Simulation summary

Bi2AgSbO6 (R3) by r2SCAN meta-GGA (remark: signs depend on the cell's orientation) → electronic EO coefficient r13^el 0.65 pm/V, electronic EO coefficient r51^el 0.70 pm/V, electronic EO coefficient r33^el 0.26 pm/V, electronic EO coefficient r22^el 0.68 pm/V, electronic EO coefficient r11^el -0.09 pm/V, electronic EO coefficient r41^el 0.00 pm/V
Ba2Y3Si2O8F5 (Pba2) by r2SCAN meta-GGA (remark: signs depend on the cell's orientation) → electronic EO coefficient r42^el 0.26 pm/V, electronic EO coefficient r23^el 0.25 pm/V, electronic EO coefficient r33^el -0.44 pm/V, electronic EO coefficient r51^el -0.07 pm/V, electronic EO coefficient r13^el -0.07 pm/V
HfP2S6 (Fdd2) by r2SCAN and r2SCAN+rVV10 (remark: signs depend on the cell's orientation) → electronic EO coefficient r23^el 2.47 pm/V, electronic EO coefficient r42^el 2.05 pm/V, electronic EO coefficient r33^el -0.83 pm/V, electronic EO coefficient r13^el 0.00 pm/V, electronic EO coefficient r51^el 0.00 pm/V
GeAsP (P21) by r2SCAN and r2SCAN+rVV10 (remark: signs depend on the cell's orientation) → electronic EO coefficient r52^el 1.27 pm/V, electronic EO coefficient r41^el 1.27 pm/V, electronic EO coefficient r63^el 1.11 pm/V, electronic EO coefficient r32^el -0.35 pm/V, electronic EO coefficient r12^el -0.51 pm/V, electronic EO coefficient r61^el -0.52 pm/V
Sn(PF6)F (P1) by r2SCAN and r2SCAN+rVV10 (remark: signs depend on the cell's orientation) → electronic EO coefficient r11^el -0.21 pm/V, electronic EO coefficient r31^el 0.08 pm/V, electronic EO coefficient r13^el 0.06 pm/V, electronic EO coefficient r53^el 0.08 pm/V, electronic EO coefficient r51^el 0.06 pm/V, electronic EO coefficient r33^el -0.13 pm/V
CuGeON (Pmc21) by r2SCAN meta-GGA (remark: signs depend on the cell's orientation) → electronic EO coefficient r23^el 0.77 pm/V, electronic EO coefficient r33^el -1.24 pm/V, electronic EO coefficient r42^el 0.67 pm/V, electronic EO coefficient r51^el 0.33 pm/V, electronic EO coefficient r13^el 0.30 pm/V
Ta2FeS6 (Cm) by r2SCAN and r2SCAN+rVV10 (remark: signs depend on the cell's orientation) → electronic EO coefficient r21^el -1.45 pm/V, electronic EO coefficient r62^el -1.45 pm/V, electronic EO coefficient r11^el 1.45 pm/V, electronic EO coefficient r31^el 0.66 pm/V, electronic EO coefficient r33^el -0.58 pm/V, electronic EO coefficient r53^el 0.28 pm/V
β-WSnO4 by r2SCAN meta-GGA (remark: signs depend on the cell's orientation) → electronic EO coefficient r41^el -0.05 pm/V
ZnCa4O5 (I4) by r2SCAN meta-GGA (remark: signs depend on the cell's orientation) → electronic EO coefficient r33^el -0.96 pm/V, electronic EO coefficient r51^el 0.06 pm/V, electronic EO coefficient r41^el 0.00 pm/V, electronic EO coefficient r13^el 0.06 pm/V
MoGaScO6 (P42nm) by r2SCAN meta-GGA (remark: signs depend on the cell's orientation) → electronic EO coefficient r33^el 0.90 pm/V, electronic EO coefficient r13^el 0.67 pm/V, electronic EO coefficient r51^el 0.63 pm/V
CuYSeS (P3m1) by r2SCAN meta-GGA (remark: signs depend on the cell's orientation) → electronic EO coefficient r33^el 3.50 pm/V, electronic EO coefficient r22^el 0.19 pm/V, electronic EO coefficient r51^el -1.03 pm/V, electronic EO coefficient r13^el -0.99 pm/V
NbLi3O4 (I-43m) by r2SCAN meta-GGA (remark: signs depend on the cell's orientation) → electronic EO coefficient r41^el -0.19 pm/V
AlGaBaO4 (C2) by r2SCAN meta-GGA (remark: signs depend on the cell's orientation) → electronic EO coefficient r32^el -0.51 pm/V, electronic EO coefficient r43^el -0.50 pm/V, electronic EO coefficient r61^el 0.19 pm/V, electronic EO coefficient r22^el 0.23 pm/V, electronic EO coefficient r52^el 0.16 pm/V, electronic EO coefficient r41^el 0.15 pm/V
Ba2NbO(PO4)2F (P21) by r2SCAN meta-GGA (remark: signs depend on the cell's orientation) → electronic EO coefficient r22^el -0.41 pm/V, electronic EO coefficient r12^el 0.26 pm/V, electronic EO coefficient r43^el -0.15 pm/V, electronic EO coefficient r32^el -0.15 pm/V, electronic EO coefficient r61^el 0.25 pm/V, electronic EO coefficient r63^el -0.05 pm/V
Zn4B6O12S (I-43m) by r2SCAN meta-GGA (remark: signs depend on the cell's orientation) → electronic EO coefficient r41^el -0.31 pm/V
CdMgGe2P4 (I-4) by r2SCAN meta-GGA (remark: signs depend on the cell's orientation) → electronic EO coefficient r63^el -3.87 pm/V, electronic EO coefficient r41^el -3.76 pm/V, electronic EO coefficient r13^el -0.17 pm/V, electronic EO coefficient r51^el -0.17 pm/V